First-principles data

| Crystal | Space group | System | Functional | Remark | Result |
|---|---|---|---|---|---|
| amorphous In-Zn oxide (In:Zn = 1:3) | - | O atom (bonded to 1 In and 3 Zn; 3.48 Å from the defect) at an O vacancy with one H 3.9 Å away (charge -1; as H on metal; the missing O was bonded to 1 In and 3 Zn; the metals nearest to the vacant site are Zn at 1.5 Å, Zn at 1.7 Å, Zn at 1.8 Å, Zn at 2.6 Å and Zn at 2.9 Å) | r2SCAN | such values missed their lab check; a learned potential made the glass; metals trap two of the electrons, and in HSE06 such forms are almost never as stable as charge +1; the sign means little, as η is near 1 | oxygen-17 quadrupolar coupling C_Q -2.17 MHz; quadrupole asymmetry parameter η 0.90 |
| vacant O site with Cl introduced at the defect near the boundary between Si4O5N2 and (001)-oriented Si | - | in the amorphous Si4O5N2, 0.3 Å away from interface 1 | r2SCAN | one site in one model; not checked against measurements | chlorine binding energy referenced to the free atom for a Fermi level at the silicon valence band edge (positive when bound) 2.22 eV |
| wurtzite AlN | - | Si–Ti defect pair (Si_Al–Ti_Al), charge -1, spin 3/2, about C1 symmetry, nucleus: Al with 4 N at 1.82 to 1.91 Å, 3.32 Å from the atom with the most spin | r2SCAN on HSE06 geometries | - | aluminum-27 nuclear quadrupole coupling eQV_zz/h -5.91 MHz; integrated spin magnetization in the atom's Voronoi volume 0.014 electrons |
| amorphous-phase LaAlO3 | - | one N2 molecule, at one cell's bottleneck, in a ring of 5 Al and 5 O atoms, centred 1.68 Å from the nearest atom of the undisturbed glass, closest contact N to O 2.39 Å | r2SCAN+rVV10 | not checked against measurements; a learned potential made the glass; bonds of the glass change | permeation barrier (highest point on the lowest-barrier path through the glass, relative to the free gas) 2.57 eV; activation energy for diffusion, from the most stable site to the top of the easiest path through the glass 1.97 eV; ΔE_ZPE for the barrier to permeation 0.07 eV |
| bromellite (BeO) | - | Li–H defect pair (Li_Be–H_i), charge 0, atom: Li with 1 H at 1.68 Å, 4 O at 1.73 to 1.87 Å and 3 Be at 2.16 to 2.19 Å, part of the defect | PBEsol ΔSCF on r2SCAN geometries | such values missed their lab check, which had only other elements | Li 1s binding energy minus that of lithium substituting for beryllium in charge state -1 1.25 eV |
| hydroxylated α-Al2O3(0001) with 15.3 bridging OH/nm² | - | reaction O-H* + Ir(acac)3 → O-Ir(acac)2* + Hacac (first ligand exchange), cell cross-section 1.37 nm² parallel to the surface | RPBE//r2SCAN+rVV10 | not checked against measurements; a structure isn't fully relaxed | reaction energy ΔE, separated reactants → separated products, at the most favorable site found 1.78 eV |
| isolated slab with 6 metal-atom layers built from bulk P21/c HfO2 in the (-111) orientation | - | with 2 H2O taken up on each face, doped with 1 La for Hf and 1 interstitial H per 44 Å² cell, dopants in the second cation layer | LDA on r2SCAN+rVV10 geometries | the same calculation in r2SCAN+rVV10 missed its lab check | E_seg(La) relative to mid-slab sites (negative if the segregated site is preferred) -0.156 eV per La |
| unpassivated (110) face of rutile-structured TiO2 | - | ordered monolayer of the carboxylic acid C7H6O2 (R-COOH → RCOO* + H*, R = phenyl, H* on a surface anion), molecules packed at 5.23 per nm², 2 to a cell | optB88-vdW on rev-vdW-DF2 geometries | not checked against measurements; sensitive to the slab's thickness; not every molecule is bonded to the surface; protons moved, so the layer isn't quite the equation's product | average reaction energy per adsorbate (uncoated surface and gas as reference, negative = favourable) -1.88 eV |
| H-terminated GaN(0001) apart from the reaction site | - | reaction H2O(g) + Cl* → OH* + HCl(g) (exchange with a surface group; the molecule's H atom bonds to the surface group's Cl atom, and the rest of the molecule stays on the surface) at a surface Ga atom, θ_H = 0.75 ML, neighbouring Ga site occupied by H, cell area 1.05 nm² | rev-vdW-DF2//r2SCAN+rVV10 | not checked against measurements | energy of adsorption before reaction, with negative values for bound states -1.42 eV; reaction energy from separated reactants to separated products 0.81 eV |
| amorphous oxide with a metal composition of In:Ga:Zn = 1:4:1 | - | O atom (bonded to 3 Ga and 1 Zn; 2.77 Å from the defect) at an O vacancy with one H 2.0 Å away (charge -1; as H on metal; the missing O was bonded to 1 In and 2 Ga; the metals nearest to the vacant site are Ga at 1.5 Å, In at 1.6 Å, Ga at 2.3 Å, Ga at 3.3 Å and Zn at 3.6 Å) | r2SCAN | such values missed their lab check; a learned potential made the glass; metals trap two of the electrons, and in HSE06 such forms are almost never as stable as charge +1 | oxygen-17 quadrupolar coupling C_Q -3.35 MHz; quadrupole asymmetry parameter η 0.79 |
| amorphous oxide with a metal composition of In:Ga:Zn = 3:2:1 | - | O atom (bonded to 3 In at 2.06 to 2.12 Å), quenched sample no. 6, free of defects | LAK on r2SCAN geometries | such values missed their lab check; a learned potential made the glass | oxygen-17 quadrupolar coupling C_Q 3.83 MHz |
| single Ge impurity in porous organosilicate glass (SiCOH) with methyl groups numbering two-thirds of the Si atoms | - | charge state +1, EF at midgap, averaged over the lowest-energy site of each cell | r2SCAN | not checked against measurements; the glass is a bond-switching model | E_sol (ref. bulk Ge) 3.31 eV; E_sol vs. isolated Ge atom -0.57 eV |
| Ni2Si | Pnma | La diffusion by exchange with a vacancy, Ni-substitutional, in a pair with V_Ni, axes chosen so that c > a > b | r2SCAN | not checked against measurements; the whole cell distorts, so it may depend on the cell's size; activation energies built on it missed their lab check | activation energy for migration in the [010] direction 2.40 eV; upper bound on the 3D migration barrier 2.67 eV; highest saddle-point energy for solute jumps, relative to the most stable solute–vacancy pair 2.40 eV |
| m-ZrO2 | - | Ga–Nb defect pair (Ga_Zr–Nb_Zr), charge +1, spin 1/2, about C1 symmetry, nucleus: Nb with 7 O at 1.93 to 2.31 Å, part of the defect, 4.1 Å from the atom with the most spin | PBEsol on HSE06 geometries | a lower, rearranged state exists | integrated spin magnetization in the atom's Voronoi volume -0.001 electrons |
| bimolecular gas-phase exchange MoI4 + Zn(C2H5)2 → Mo(C2H5)I3 + Zn(C2H5)I | - | - | transition-state theory with Eckart tunneling on ωB97M-V//ωB97X-D3(BJ) | not checked against measurements; overstated, as the saddle lies below the reactants | log₁₀ of the rate coefficient in cm³ molecule⁻¹ s⁻¹ at 100 °C in the high-pressure limit -14.4; log₁₀ of the rate coefficient in cm³ molecule⁻¹ s⁻¹ at 200 °C in the high-pressure limit -14.7; log₁₀ of the rate coefficient in cm³ molecule⁻¹ s⁻¹ at 300 °C in the high-pressure limit -14.9; log₁₀ of the rate coefficient in cm³ molecule⁻¹ s⁻¹ at 400 °C in the high-pressure limit -14.9 |
| non-crystalline In-Ga oxide of metal composition In:Ga = 1:5 | - | O atom (bonded to 3 Ga; 3.52 Å from the defect) at interstitial H (charge -1; as a hydroxyl; nearest metals Ga at 2.3 Å, Ga at 2.8 Å, Ga at 2.8 Å, Ga at 2.8 Å and Ga at 3.2 Å) | HSE06 on r2SCAN geometries | such values missed their lab check; a learned potential made the glass; the structure isn't a minimum in HSE06; metals trap two of the electrons, and in HSE06 such forms are almost never as stable as charge +1 | oxygen-17 quadrupolar coupling C_Q 5.74 MHz |
| Si2H6 adsorbed on Si-terminated PtSi(011) (axes b < a < c) carrying 15.8 preadsorbed Si per nm² | - | 1.58 nm² of surface per periodic cell | rev-vdW-DF2 | the search may have missed a lower arrangement of the layer | q_Bader(ads) -0.03 e; work function change upon adsorption, ΔΦ -0.06 eV; highest unscaled harmonic adsorbate frequency ω_max 2155 cm^-1 |
| gaseous Cr(C6H6)(CO)3 | - | name: (benzene)tricarbonylchromium | B2GP-PLYP-D3(BJ)//ωB97X-D3(BJ) | not checked against measurements; the double hybrid and the other functionals disagree; spin-contaminated; the ion is at best metastable; a dipole-bound anion wouldn't show in this basis | adiabatic EA -0.86 eV |
| amorphous Ga-Zn oxide (Ga:Zn = 1:5) | - | O atom (bonded to 4 Zn; 2.86 Å from the defect) at an O vacancy with one H 2.6 Å away (charge -1; as H on metal; the missing O was bonded to 1 Ga and 2 Zn; the metals nearest to the vacant site are Zn at 1.4 Å, Zn at 1.5 Å, Zn at 1.8 Å, Ga at 2.5 Å and Zn at 2.9 Å) | r2SCAN | such values missed their lab check; a learned potential made the glass; it may ionize in a larger cell; metals trap two of the electrons, and in HSE06 such forms are almost never as stable as charge +1 | oxygen-17 quadrupolar coupling C_Q -2.45 MHz; quadrupole asymmetry parameter η 0.58 |
| non-crystalline Ga-Zn oxide of metal composition Ga:Zn = 1:2 | - | nearest metal to an H on metal at interstitial H (charge -1) | HSE06 on r2SCAN geometries | such values missed their lab check; a learned potential made the glass; some sites include a lasting rearrangement of the glass; most sites probably have a lower form | ⁷¹Ga QCC magnitude (C_Q), avg. of 7 sites where the metal is Ga 22.8 MHz; minimum absolute ⁷¹Ga quadrupolar coupling constant C_Q among 7 sites where that atom is Ga 7.2 MHz; ⁷¹Ga QCC magnitude (C_Q), max. of 7 sites where the metal is Ga 33.3 MHz; site-to-site variation (1σ) in the magnitude of the ⁷¹Ga nuclear quadrupole coupling constant C_Q among 7 gallium sites 10.4 MHz |
| non-crystalline Ga-Zn oxide of metal composition Ga:Zn = 2:1 | - | O atom (bonded to 2 Ga and 2 Zn; 2.12 Å from the defect) at interstitial H (charge +1; as a hydroxyl; nearest metals Zn at 2.4 Å, Ga at 2.4 Å, Ga at 2.5 Å, Zn at 2.6 Å and Ga at 2.7 Å) | r2SCAN | such values missed their lab check; a learned potential made the glass | oxygen-17 quadrupolar coupling C_Q -3.32 MHz; quadrupole asymmetry parameter η 0.69 |
| substrate-free Hf0.5Zr0.5O2 film 6 cation layers thick, cut parallel to the (101) plane of the tetragonal P42/nmc crystal | - | 3.6 × 3.6 × 5.2 Å indexing cell, Hf and Zr planes alternating, bare, 1 Hf replaced by Ca with 1 O vacancy per 45 Å², dopants in the central layers | r2SCAN+rVV10 | not checked against measurements; the doped film is only metastable | mean effective coordination number (ECoN) of Ca 7.7; mean calcium bond length ⟨d⟩ 2.391 Å; mean Bader charge qB of calcium 1.60 e; closest Ca-to-O-vacancy distance 4.08 Å; mean Δ(bond vector) far from dopants 0.14 Å |
| non-crystalline In-Ga oxide of metal composition In:Ga = 1:2 | - | H atom (of a hydroxyl; nearest O at 0.986 and 1.70 Å; its O has Ga at 1.90 Å (which has 4 O), Ga at 2.15 Å (6 O), In at 2.59 Å (5 O)) at interstitial H (charge +1; as a hydroxyl; nearest metals Ga at 2.3 Å, Ga at 2.7 Å, In at 2.7 Å, Ga at 2.8 Å and Ga at 2.9 Å) | LAK on r2SCAN geometries | such values missed their lab check, which had only other elements; a learned potential made the glass; includes a lasting rearrangement of the glass | ²H quadrupolar coupling constant (C_Q) 0.225 MHz; quadrupole asymmetry parameter η 0.10 |
| Pca2₁ Hf0.5Zr0.5O2 with 6.25% Tm on cation sites, compensated by vacancies on 1.56% of O sites | - | cell relaxed to zero stress, single Hf15Zr15Tm2O63 SQS, lowest-energy polarization inversion path found with no imposed uniformity, 32 f.u. | r2SCAN+rVV10 | 4f levels left out | transition-state volume per cation 33.74 Å^3; computed band gap (at the transition state) 4.26 eV |